Computed values

| Formula | System | Functional | Remark | Activation energy relative to the separately adsorbed reactants [eV] |
|---|---|---|---|---|
| the reaction Rh(hfac)(CO)2* + O* → Rh(CF3C(O)CC(CF3)O)(CO)2* + OH* on Rh(111) | hfac: hexafluoroacetylacetonate | RPBE//rev-vdW-DF2 | - | 1.77 |
| reaction Mo(C6H6)2* + O* → Mo(C6H6)* + cyclo[CH(O)CHCHCHCHCH]* on Mo(321) | - | r2SCAN+rVV10//rev-vdW-DF2 | the same calculation in rev-vdW-DF2 missed its lab check; a much lower path may exist; only an estimate, as no saddle converged | 2.18 |
| reaction Ru(cymene)(chd)* + O* → Ru(cyclo[CH2CHCHCHCHCH])(cymene)* + OH* on Ru(0001) | chd: 1,3-cyclohexadiene, cymene: p-cymene | RPBE//rev-vdW-DF2 | - | 1.14 |
| surface step IrCl3* + Al* → IrCl2* + AlCl* on the (111) face of iridium | - | RPBE//rev-vdW-DF2 | a lower minimum lies just before the saddle; the top lies below the separated reactants or products | -0.40 |